DFT results

* Ge₃Si₂C₃ (space group P3m1), (11-20) slab, 4.9 Å film: PBE DOS within ~0.2 eV of E_F 0.256 states/eV per atom
* Ru₃Co₄ (space group C2/m), (100) slab, 4.1 Å film: LDA DOS within ~0.2 eV of E_F 2.217 states/eV per atom
* MnZn (space group Pm-3m), (110) surface, 8.3 Å film: PBE DOS within ~0.2 eV of E_F 0.889 states/eV per atom, DOS spin polarization near E_F -59.96 %, maximum local spin moment 3.307 Bohr magnetons
* La₂Au₂SnAs (space group P-6m2), (11-20) slab, 4.7 Å film: PBE (remark: doubtful) DOS within ~0.2 eV of E_F 0.445 states/eV per atom
* HfTiN₂ (space group Pmmn): PBE DOS within ~0.2 eV of E_F 0.371 states/eV per atom
* Ca₂PdCd, (010)-cut slab, about 8 Å thick (on the ordered crystal's own axes): PBEsol DOS within ~0.2 eV of E_F 0.567 states/eV per atom
* thorium digermanide (ThGe₂) (space group Cmcm): r2SCAN+SOC DOS within ~0.2 eV of E_F 0.313 states/eV per atom
* CuZr₂, (001)-cut slab, about 11 Å thick, with Ti for the outermost Zr: r2SCAN DOS within ~0.2 eV of E_F 0.897 states/eV per atom, DOS spin polarization near E_F 23.85 %, maximum local spin moment 1.111 Bohr magnetons